Within Kwant, on bands from HSE06 with spin-orbit coupling, inverse spinel MgGa2O4 [Imma] (remark: or more) is found to have a zero-bias tunneling resistance of 5 log₁₀ of Ω cm².
Within r2SCAN, V3Co [Pm-3n] is found to have a hyperbolic bandwidth of 0.00 eV, a chroma C* of 6, a perceptual lightness L* of 87, an a* of -3, a b* component in CIE L*a*b* color space of 6 and a lowest of the three principal plasma energies of 3.51 eV.
TaTe5 [#63] was studied in rev-vdW-DF2, where its average volume per atom equals 30.8 Å^3/atom.
ZrWO4 [I41/amd] was studied in Boltzmann equation in r²SCAN+U (remark: without scattering by spins), where its lattice thermal conductivity anisotropy κ_max/κ_min at 300 K (r2SCAN+U, BTE) equals 1.02, its minimum over directions of the lattice thermal conductivity κl at 300 K from Boltzmann transport using r2SCAN with a Hubbard U correction equals 14.37 W/m·K and its mean phonon thermal conductivity κph at 300 K calculated using r2SCAN with a Hubbard U correction equals 14.5 W/m·K.